Simulation summary

* Mg2CdZn3S6 in Cm, No. 8, Br-for-S substitution (Br_{S}) (next to 2 Cd and 2 Zn), 1 in 12: r2SCAN (remark: doubtful: the moment doesn't fit the electron count, so bands are partly filled on this k-mesh) total spin moment per cell 0.889 μ_B, maximum local spin moment 0.093 μ_B
* WMoS3Se in P-3m1, No. 164, P-for-Se substitution (P_{Se}), 1 in 6: r²SCAN+D3(BJ) (remark: doubtful) total spin moment per cell 0.336 μ_B, maximum local spin moment 0.061 μ_B